First-principles data

We ran vdW-DF3-opt2 on a neutral hafnium antisite on the gold site (Hf(Au)) in Hf₃IrAu₂Al₃ (P31m) (calculated in a cell of 27 atoms) and found that its density of states within about 0.4 eV of the Fermi level is 0.581 states/eV per atom.

We ran LDA on a neutral Na vacancy in KNa2NiO2 (I4/mmm) (30-atom cell, from the pure elements) (remark: doubtful: it includes the strain energy of another functional's geometry) and found that its formation energy is 1.75 eV.

We ran PBEsol on Ni₄Au₂Cu₃ (C2/m) and found that its formation energy is 0.05 eV/atom.

When a (100)-oriented surface of CoNi₃ (Imm2) (t_film = 3.7 Å) is calculated with LDA, the net magnetic moment is 1.00 μB/atom.

We ran rVV10 on a sheet of W2ReS4Se2 (Cm) (2 layers) and found that its cleavage energy is 0.53 J/m2.

When a (010)-oriented surface of TiNiSi-type MnCoGe (t_film = 5.6 Å) is calculated with HSEsol, the calculated band gap is 0.00 eV.

When a neutral O interstitial in LiLa2FeO6 (R-3) (40-atom cell) is calculated with vdW-DF2 (remark: not the ground state), the net spin moment of the cell is 12 μB and the largest spin moment on one atom is 2.284 μB.

When Sc₂InN (Cmcm) is calculated with BLYP (remark: doubtful: it includes the strain energy of another functional's geometry), the formation energy is -1.09 eV/atom.